DFT results

compound	symmetry	case	theory	remark	result
Zr₄CN₃	Pm3̄m	-	LDA	-	volume 12 Å³ per atom
ErNiBi	F4̄3m	at the lattice parameters of ScNiBi	LDA	-	mean Fermi velocity 0.328 10⁵ m/s; largest spin moment on one atom 2.700 μB
Hf₂VN₃	P3̄m1	(112̄0)-plane biaxial strain: +1.2%	r2SCAN	-	density of states within about 0.4 eV of the Fermi level 0.437 states/eV per atom; energy relative to the unstrained cell 3.219 meV/atom; mean in-plane stress, positive in tension 4.098 GPa
Sn2CSi5	P-42m	-	PBEsol	-	volume 20 Å³ per atom
Sr2ScNbO6	P4/mmm	-	PBE	-	volume 14 Å³ per atom
Ba₂FeNbO₆ (barium ferroniobate)	Amm2	(001)-plane biaxial strain: -1.5%	PBE	-	density of states within about 0.2 eV of the Fermi level 0.253 states/eV per atom; spin polarisation near the Fermi level -46.92 %; largest spin moment on one atom 3.506 μB; energy relative to the unstrained cell 4.954 meV/atom; mean in-plane stress, positive in tension -3.559 GPa
TiTaW₂Co₁₂	Amm2	(001)-plane biaxial strain: +1.5%	LDA	-	density of states within about 0.4 eV of the Fermi level 1.006 states/eV per atom
In₂GaAlAs₄	Pmm2	(100)-plane biaxial strain: -2.4%	PBEsol	doubtful: the gap is so narrow that the bands may be inverted	hole mass (harmonic mean over directions) 0.063 m_e